DFT results

formula, system, functional, net Bader charge of the adsorbate [e], "work function change upon adsorption, ΔΦ [eV]", highest harmonic wavenumber of the adsorbate [cm⁻¹]
COOH adsorbed on Mo(321) precovered with 2.7 CH2CHCH2 per nm², 1.11 nm² cell, rev-vdW-DF2, -1.06, -0.04, 3519